{"formula": "(001) SrCuS2 surface", "sg": "No. 63", "case": "film 4.5 angstroms in thickness", "xc": "HSE", "remark": "doubtful: it includes the strain energy of another functional's geometry", "surface energy [J/m²]": 0.51}